amorphous InGaZnO4, Zn atom (bonded to 5 O; 3.78 Å from the defect) at an O vacancy (charge 0; the missing O was bonded to 3 In and 1 Ga; nearest metals Ga at 1.8 Å, In at 2.0 Å, In at 2.3 Å, In at 2.6 Å and Ga at 3.6 Å) / r2SCAN (remark: such values missed their lab check; a learned potential made the glass; it may ionize in a larger cell; the sign means little, as η is near 1) / nuclear quadrupole coupling constant C_Q of ⁶⁷Zn: -13.6 MHz / quadrupolar asymmetry parameter ηQ: 0.92
In-Ga-Zn oxide (amorphous, 1:3:6 metal atomic ratio), Zn atom (bonded to 4 O; 3.35 Å from the defect) at an O vacancy (charge +2; the missing O was bonded to 1 Ga and 3 Zn; nearest metals Zn at 2.1 Å, Zn at 2.4 Å, Ga at 2.5 Å, Ga at 2.9 Å and Zn at 3.2 Å) / LAK on r2SCAN geometries (remark: such values missed their lab check; a learned potential made the glass; the structure isn't a minimum in HSE06; includes a lasting rearrangement of the glass) / nuclear quadrupole coupling constant C_Q of ⁶⁷Zn: 29.6 MHz
In-Ga-Zn oxide (amorphous, 1:1:2 metal atomic ratio), Zn atom (bonded to 4 O; 3.92 Å from the defect) at an O vacancy (charge 0; the missing O was bonded to 2 In and 2 Zn; nearest metals Zn at 1.7 Å, In at 1.8 Å, In at 2.5 Å, Zn at 2.6 Å and Zn at 3.5 Å) / HSE06 on r2SCAN geometries (remark: such values missed their lab check; a learned potential made the glass) / nuclear quadrupole coupling constant C_Q of ⁶⁷Zn: 20.5 MHz
In-Ga-Zn oxide (amorphous, 5:1:3 metal atomic ratio), Zn atom (bonded to 5 O at 1.96 to 2.35 Å), defect-free, quenched sample 2 / LAK on r2SCAN geometries (remark: such values missed their lab check; a learned potential made the glass) / nuclear quadrupole coupling constant C_Q of ⁶⁷Zn: -12.4 MHz
In-Zn-O in the amorphous phase (In:Zn at. ratio 1:3), Zn atom (bonded to 4 O; 3.49 Å from the defect) at interstitial H (charge -1; as a hydroxyl; nearest metals In at 2.4 Å, Zn at 2.5 Å, Zn at 2.6 Å, Zn at 2.8 Å and Zn at 2.9 Å) / r2SCAN (remark: such values missed their lab check; a learned potential made the glass; it may ionize in a larger cell; metals trap two of the electrons, and in HSE06 such forms are almost never as stable as charge +1; includes a lasting rearrangement of the glass) / nuclear quadrupole coupling constant C_Q of ⁶⁷Zn: 18.6 MHz / quadrupolar asymmetry parameter ηQ: 0.62
Ga-Zn-O in the amorphous phase (Ga:Zn at. ratio 1:5), Zn atom (bonded to 4 O; 3.53 Å from the defect) at interstitial H (charge -1; as H on metal; nearest metals Zn at 1.6 Å, Zn at 2.7 Å, Zn at 2.8 Å, Zn at 3.0 Å and Zn at 3.2 Å) / r2SCAN (remark: such values missed their lab check; a learned potential made the glass; usually not the lowest form at this charge; includes a lasting rearrangement of the glass) / nuclear quadrupole coupling constant C_Q of ⁶⁷Zn: 17.2 MHz / quadrupolar asymmetry parameter ηQ: 0.66
In-Ga-Zn oxide (amorphous, 4:2:3 metal atomic ratio), Zn atom (bonded to 4 O; 3.75 Å from the defect) at interstitial H (charge +1; as a hydroxyl; nearest metals In at 2.6 Å, In at 2.6 Å, In at 2.7 Å, Ga at 2.8 Å and In at 3.0 Å) / LAK on r2SCAN geometries (remark: such values missed their lab check; a learned potential made the glass) / nuclear quadrupole coupling constant C_Q of ⁶⁷Zn: -31.9 MHz
In-Ga-Zn oxide (amorphous, 1:1:4 metal atomic ratio), Zn atom (bonded to 4 O at 1.93 to 2.00 Å), defect-free, quenched sample 2 / r2SCAN with semicore states (remark: such values missed their lab check; a learned potential made the glass) / nuclear quadrupole coupling constant C_Q of ⁶⁷Zn: 7.0 MHz
In-Ga-Zn oxide (amorphous, 4:1:1 metal atomic ratio), Zn atom (bonded to 4 O; to 5 O without the defect; 3.42 Å from the defect) at interstitial H (charge -1; as a hydroxyl; nearest metals Zn at 2.5 Å, In at 2.8 Å, In at 2.8 Å, Ga at 3.0 Å and Ga at 3.1 Å) / HSE06 on r2SCAN geometries (remark: such values missed their lab check; a learned potential made the glass; it may ionize in a larger cell; metals trap two of the electrons, and in HSE06 such forms are almost never as stable as charge +1) / nuclear quadrupole coupling constant C_Q of ⁶⁷Zn: -28.6 MHz
amorphous In-Zn oxide (In:Zn = 1:2), Zn atom (bonded to 4 O; 3.53 Å from the defect) at an O vacancy (charge 0; the missing O was bonded to 2 In and 2 Zn; nearest metals In at 2.0 Å, Zn at 2.0 Å, Zn at 2.1 Å, In at 2.4 Å and Zn at 3.4 Å) / LAK on r2SCAN geometries (remark: such values missed their lab check; a learned potential made the glass; it may ionize in a larger cell; the sign means little, as η is near 1) / nuclear quadrupole coupling constant C_Q of ⁶⁷Zn: 20.3 MHz
amorphous In-Ga-Zn oxide (In:Ga:Zn = 5:1:6), Zn atom (bonded to 5 O at 1.98 to 2.43 Å), defect-free, quenched sample 2 / LAK on r2SCAN geometries (remark: such values missed their lab check; a learned potential made the glass) / nuclear quadrupole coupling constant C_Q of ⁶⁷Zn: -16.3 MHz
In-Ga-Zn oxide (amorphous, 1:3:2 metal atomic ratio), Zn atom (neighbours O at 1.92, 1.97 and 2.31 Å; H at 1.57 Å; nearest metal Zn at 2.93 Å; 1.57 Å from the defect) at an O vacancy holding one H (charge -1; as H on metal; the missing O was bonded to 1 In, 1 Ga and 1 Zn; nearest metals Zn at 1.8 Å, In at 2.3 Å, Ga at 2.8 Å, Zn at 3.2 Å and Ga at 3.5 Å) / LAK on r2SCAN geometries (remark: such values missed their lab check; a learned potential made the glass; metals trap two of the electrons, and in HSE06 such forms are almost never as stable as charge +1; includes a lasting rearrangement of the glass) / nuclear quadrupole coupling constant C_Q of ⁶⁷Zn: 40.0 MHz / quadrupolar asymmetry parameter ηQ: 0.61
In-Ga-Zn oxide (amorphous, 1:2:1 metal atomic ratio), Zn atom (bonded to 4 O at 1.90 to 2.01 Å), defect-free, quenched sample 1 / r2SCAN with semicore states (remark: such values missed their lab check; a learned potential made the glass) / nuclear quadrupole coupling constant C_Q of ⁶⁷Zn: 17.5 MHz
In-Zn-O in the amorphous phase (In:Zn at. ratio 1:1), Zn atom (bonded to 4 O; 3.43 Å from the defect) at an O vacancy holding two H (charge +2; as one H on metal and a hydroxyl; the missing O was bonded to 4 In; nearest metals In at 2.0 Å, In at 2.1 Å, In at 2.4 Å, In at 2.6 Å and In at 3.5 Å) / r2SCAN (remark: such values missed their lab check; a learned potential made the glass) / nuclear quadrupole coupling constant C_Q of ⁶⁷Zn: 12.6 MHz / quadrupolar asymmetry parameter ηQ: 0.75
amorphous In-Zn oxide (In:Zn = 1:5), Zn atom (bonded to 4 O; 2.94 Å from the defect) at interstitial H (charge -1; as H on metal; nearest metals Zn at 1.6 Å, Zn at 1.9 Å, Zn at 2.4 Å, Zn at 2.4 Å and Zn at 2.9 Å) / LAK on r2SCAN geometries (remark: such values missed their lab check; a learned potential made the glass; usually not the lowest form at this charge; the sign means little, as η is near 1) / nuclear quadrupole coupling constant C_Q of ⁶⁷Zn: 36.2 MHz
In-Ga-Zn oxide (amorphous, 3:1:1 metal atomic ratio), Zn atom (bonded to 5 O; to 4 O without the defect; 2.73 Å from the defect) at interstitial H (charge +1; as a hydroxyl; nearest metals Zn at 2.5 Å, In at 2.7 Å, Zn at 2.7 Å, In at 2.8 Å and Zn at 2.8 Å) / HSE06 on r2SCAN geometries (remark: such values missed their lab check; a learned potential made the glass) / nuclear quadrupole coupling constant C_Q of ⁶⁷Zn: 7.4 MHz
amorphous In-Ga-Zn oxide (In:Ga:Zn = 2:1:2), Zn atom (bonded to 5 O; to 4 O without the defect; 2.43 Å from the defect) at interstitial H (charge -1; as a hydroxyl; nearest metals Zn at 2.4 Å, Zn at 2.4 Å, Zn at 2.6 Å, In at 2.9 Å and In at 3.0 Å) / HSE06 on r2SCAN geometries (remark: such values missed their lab check; a learned potential made the glass; it may ionize in a larger cell; metals trap two of the electrons, and in HSE06 such forms are almost never as stable as charge +1; includes a lasting rearrangement of the glass; the sign means little, as η is near 1) / nuclear quadrupole coupling constant C_Q of ⁶⁷Zn: 18.0 MHz
In-Ga-Zn oxide (amorphous, 2:1:1 metal atomic ratio), Zn atom (bonded to 4 O; 2.73 Å from the defect) at interstitial H (charge -1; as a hydroxyl; nearest metals Ga at 2.4 Å, Zn at 2.5 Å, In at 2.6 Å, Zn at 2.7 Å and Ga at 3.1 Å) / r2SCAN (remark: such values missed their lab check; a learned potential made the glass; metals trap two of the electrons, and in HSE06 such forms are almost never as stable as charge +1; includes a lasting rearrangement of the glass) / nuclear quadrupole coupling constant C_Q of ⁶⁷Zn: -11.4 MHz / quadrupolar asymmetry parameter ηQ: 0.82